First-principles data

When a film of BaPd(010) (Cmcm) on KN3(112) (I4/mcm) is calculated with r²SCAN+rVV10, the d_min (film–substrate) is 2.92 angstrom and the interface dipole is 1.02 eV.
When TaSn2 on Si(111) is calculated with r2SCAN meta-GGA, the interface energy is 0.74 J/m².
When HfW2 on Si(001) is calculated with r²SCAN with HSE06 band edges (remark: this method failed its lab check), the φBn is 0.30 eV and the φBp is 0.82 eV.
When Ge on (001)-oriented Si0.25Ge0.75 with S occupying Ge or Si lattice sites at the interface (2D concentration of 1.59×10¹⁴ atoms per cm²) is calculated with HSE06 hybrid DFT (remark: the alloy is an ordered stand-in), the site energy when replacing germanium in the interior of Si0.25Ge0.75, with the main interface site taken as zero is 0.02 eV, the energy of an interstitial at the interface relative to the main interface site is -0.20 eV, the energy to move the dopant from the main interface site to the Ge site in the third atomic layer of Si0.25Ge0.75 is 0.02 eV, the dopant energy on the Ge lattice site in the second Si0.25Ge0.75 atomic layer from the interface, relative to the primary interface site is 0.00 eV and the relative energy E_rel on an interior Ge lattice site (main interface site taken as zero) is 0.17 eV.